Calculated properties

r2SCAN+rVV10 run on RbAu3Si [R3, rhombohedral], As_Si, 1 in 7 finished: substitution energy = 0.20 eV
DFT (r2SCAN) run on SrY2O4 [Cmcm, orthorhombic], Ba_Sr, 1 in 4 finished: substitution energy = 0.48 eV
SevenNet-l3i5 (machine-learned potential) run on Rb2IrO2F4 [C2/m, monoclinic], S_O, 1 in 8 finished: substitution energy = 1.76 eV
r2SCAN+SOC run on stannite Cu2CdGeSe4, Na_Ge, 1 in 4 finished: substitution energy = 0.59 eV
optB88-vdW run on M-YTaO4, Bi_Y, 1 in 8 (remark: doubtful: it includes the strain energy of another functional's geometry) finished: substitution energy = 6.80 eV
MACE-MPA-0 (machine-learned potential) run on Ag4Cu3Al [P3m1, trigonal], Zn_Al, 1 in 4 finished: substitution energy = 0.00 eV
hybrid DFT (HSE06) run on rock-salt TiN [Fm-3m, cubic], Ce_Ti, 1 in 16 (remark: doubtful: the cell isn't fully relaxed) finished: substitution energy = 2.42 eV
DFT (PBEsol) run on Ca2Pt3PdAl4 [P-4m2, tetragonal], Au_Pt (4-fold site), 1 in 12 finished: substitution energy = 0.93 eV